formula, symmetry, theory, cell volume per atom [A^3/atom]
MgRh4Se8, F-43m, r2SCAN, 22
CdAlAsSe, #160, PBEsol, 25